First-principles data

crystal; space group; theory; result
monoclinic Cs3TlCl6; P2_1/c, no. 14; r2SCAN+rVV10; "electric field gradient (EFG) V_zz at thallium nuclei 3.25 ×10²¹ V/m²; η_Q(Tl) 0.18"
hexagonal NiSn; P6_3/mmc, no. 194; DFT-r2SCAN; "electric field gradient (EFG) V_zz at nickel nuclei -3.09 ×10²¹ V/m²; η_Q(Ni) 0.00; Ni quadrupolar coupling magnitude 12.1 MHz; highest nuclear quadrupole resonance frequency of nickel 6.06 MHz; electric field gradient (EFG) V_zz at tin nuclei 9.07 ×10²¹ V/m²; η_Q(Sn) 0.00"
EuBi2; I41/amd; r2SCAN+rVV10; "electric field gradient (EFG) V_zz at europium nuclei -1.32 ×10²¹ V/m²; η_Q(Eu) 0.94; Eu quadrupolar coupling magnitude 28.7 MHz; highest nuclear quadrupole resonance frequency of europium 7.68 MHz"
tetragonal TaWAl6; P4/mmm, no. 123; DFT-r2SCAN; "electric field gradient (EFG) V_zz at tantalum nuclei -20.0 ×10²¹ V/m²; η_Q(Ta) 0.00; Ta quadrupolar coupling magnitude 1535 MHz; highest nuclear quadrupole resonance frequency of tantalum 329 MHz; electric field gradient (EFG) V_zz at tungsten nuclei -27.7 ×10²¹ V/m²; η_Q(W) 0.00"